Simulation summary

Q: What does RPBE give for substitutional Pb on the Al site (site 2 of 3) in InAl$_5$As$_6$ [P$\bar{3}$m1] (20% Pb)?
A: The density of states within about 0.4 eV of the Fermi level is 0.336 states/eV per atom.

Q: What does GGA-PBEsol give for Fe$_3$CoB$_4$ [Pmn2$_1$]?
A: The density of states within about 0.4 eV of the Fermi level is 0.751 states/eV per atom, the spin polarisation near the Fermi level is -59.36 % and the largest spin moment on one atom is 1.245 μB.

Task: estimate the GGA-PBEsol result for substitutional Ti on the Hf site in HfRh$_3$ [Pm$\bar{3}$m] (1 in 8).
Answer: density of states within about 0.4 eV of the Fermi level 0.883 states/eV per atom

Task: estimate the GGA-PBEsol result for RuCu$_2$Al$_6$ [Cmmm].
Answer: density of states within about 0.4 eV of the Fermi level 0.440 states/eV per atom